First-principles data

| formula | space group | system | method | remark | result |
|---|---|---|---|---|---|
| Cu8Mg3Zr | P3m1 | - | DFT-r2SCAN | - | bulk modulus K 115 GPa |
| Ti2SnO6 | P42/mnm | - | r2SCAN, harmonic | - | min ω_opt(Γ) (r2SCAN, < 0 if imaginary) -63 1/cm; highest zone-centre mode frequency from r²SCAN, neglecting LO–TO splitting 793 1/cm; lowest cell-doubling phonon frequency (r2SCAN, negative if imaginary) -67 1/cm; largest imaginary phonon frequency (r2SCAN, given as negative, 0 if none) -67 1/cm; maximum phonon energy ħω_max (r²SCAN) 798 1/cm |
| ferrous pseudobrookite (FeO5Ti2) | - | (110) surface, on: cation, u: Ti 0 | r2SCAN+U with 0 eV on Ti | with the H2O split | H2O adsorption energy at a metal or metalloid cation site -0.99 eV; relative energy of adsorption ΔEad(H2O) − ΔEad(NH3) at a surface metal or metalloid ion 0.07 eV |
| BaKS4V | Pnma | (101) surface | r2SCAN+rVV10 | - | surface energy σ 0.4 J m-2 |
| double perovskite Ba2NbO6Sc | - | - | r2SCAN+rVV10 | - | elastic shear modulus 104 GPa; E 257 GPa |
| Hf3TaRu4 | P4/mmm | - | DFT-r2SCAN | - | enthalpy of formation -0.7 eV atom⁻¹ |
| C3GaNSi3 | Pm | - | DFT-HSE06 | - | calculated Eg 3.6 eV |
| Zr4CN3 | C2/m | - | DFT-r2SCAN | - | mean atomic volume 12 Å³/atom |
| B3LaMgO7 | Cmme | - | DFT-r2SCAN | - | elastic shear modulus 124 GPa; E 308 GPa |
| HfRh3Zr2 | Cmcm | - | r2SCAN+rVV10 | - | mean atomic volume 18 Å³/atom |
| FePd4 | I4/m | (310) surface | DFT-r2SCAN | - | surface energy σ 1.7 J m-2 |
| BaSrZrSnO6 | F-43m | - | DFT-HSE06 | - | calculated lowest direct bandgap 6.11 eV; calculated Eg^SOC 6.11 eV |